DFT results

At the HSE06 level, Ag<sub>5</sub>SnP<sub>2</sub>Se<sub>8</sub> [P1, triclinic] (close pair) shows a computed widest gap in the density of states around E<sub>F</sub> of 1.239 eV and a computed energy of the lowest unoccupied state relative to the highest occupied state of 1.239 eV.
According to HSE06, a carbon-for-nitrogen substitution (site 3 of 8) in ordered In<sub>0.125</sub>Ga<sub>0.5</sub>Al<sub>0.375</sub>N [Pm, monoclinic] (1 in 16) has a computed widest gap in the density of states around E<sub>F</sub> of 2.603 eV and a computed energy of the lowest unoccupied state relative to the highest occupied state of 0.000 eV.